Formula	Symmetry	Theory	Maximum on-site magnetic moment [μ_B]	μ0M [T]	Magnitude of the spin polarization at the Fermi level [%]
orthorhombic Cr4B3N	Cmcm	r2SCAN	2.24	0.29	19